Q: What does LAK on r2SCAN geometries give for an O atom (bonded to 2 In and 2 Zn; 3.33 Å from the defect) at an O vacancy holding two H (charge +2; as one H on metal and a hydroxyl; the missing O was bonded to 1 In, 1 Ga and 1 Zn; nearest metals Zn at 1.9 Å, In at 2.1 Å, Ga at 2.7 Å, Zn at 3.4 Å and Zn at 3.4 Å) in low-density amorphous InGaZnO4 (5.53 g/cm³) (remark: such values missed their lab check; a learned potential made the glass)?
A: The ¹⁷O quadrupolar coupling constant C_Q is -1.73 MHz.

Q: What does r2SCAN give for an O atom (bonded to 1 In, 1 Ga and 1 Zn; 2.77 Å from the defect) at an O vacancy (charge 0; the missing O was bonded to 2 Ga and 1 Zn; nearest metals Ga at 1.4 Å, Ga at 1.4 Å, Zn at 2.1 Å, In at 3.1 Å and Zn at 3.2 Å) in amorphous oxide with a metal composition of In:Ga:Zn = 1:1:2 (remark: such values missed their lab check; a learned potential made the glass)?
A: The ¹⁷O quadrupolar coupling constant C_Q is 5.15 MHz and the η_Q is 0.21.

Task: estimate the LAK on r2SCAN geometries result for an O atom (bonded to 2 In and 1 Zn; 3.10 Å from the defect) at interstitial H (charge +1; as a hydroxyl; nearest metals Ga at 2.4 Å, In at 2.5 Å, Ga at 2.7 Å, Ga at 2.8 Å and In at 3.2 Å) in amorphous In-Ga-Zn oxide (In:Ga:Zn = 2:2:1) (remark: such values missed their lab check; a learned potential made the glass).
Answer: ¹⁷O quadrupolar coupling constant C_Q 5.08 MHz

Q: What does r2SCAN give for an O atom (bonded to 2 In and 2 Zn; to 3 In and 2 Zn without the defect; 3.24 Å from the defect) at an O vacancy holding one H (charge +1; as H on metal; the missing O was bonded to 3 In; nearest metals In at 1.8 Å, In at 2.1 Å, In at 3.5 Å, In at 3.6 Å and In at 3.6 Å) in amorphous In-Zn oxide (In:Zn = 2:1) (remark: such values missed their lab check; a learned potential made the glass; includes a lasting rearrangement of the glass)?
A: The ¹⁷O quadrupolar coupling constant C_Q is -2.66 MHz and the η_Q is 0.55.

Q: What does LAK on r2SCAN geometries give for an O atom (bonded to 1 In, 1 Ga and 2 Zn at 1.93 to 2.20 Å) in amorphous oxide with a metal composition of In:Ga:Zn = 3:1:1 (quenched structure 2, no defects) (remark: such values missed their lab check; a learned potential made the glass)?
A: The ¹⁷O quadrupolar coupling constant C_Q is -1.18 MHz.

Task: estimate the HSE06 on r2SCAN geometries result for an O atom (bonded to 3 Ga at 1.88 to 1.99 Å) in amorphous In-Ga-Zn oxide (In:Ga:Zn = 1:4:1) (defect-free, quenched sample 1) (remark: such values missed their lab check; a learned potential made the glass).
Answer: ¹⁷O quadrupolar coupling constant C_Q 4.30 MHz

Q: What does HSE06 on r2SCAN geometries give for an O atom (bonded to 1 Ga and 2 Zn at 1.80 to 1.97 Å) in amorphous Ga-Zn oxide (Ga:Zn = 5:1) (defect-free, quenched sample 1) (remark: such values missed their lab check; a learned potential made the glass)?
A: The ¹⁷O quadrupolar coupling constant C_Q is 4.67 MHz.

Q: What does r2SCAN give for an O atom (bonded to 1 In, 1 Ga and 1 Zn; 3.68 Å from the defect) at interstitial H (charge +1; as a hydroxyl; nearest metals Zn at 2.3 Å, Ga at 2.5 Å, Zn at 2.5 Å, In at 2.6 Å and Zn at 2.9 Å) in amorphous oxide with a metal composition of In:Ga:Zn = 1:1:4 (remark: such values missed their lab check; a learned potential made the glass; includes a lasting rearrangement of the glass)?
A: The ¹⁷O quadrupolar coupling constant C_Q is 5.04 MHz and the η_Q is 0.82.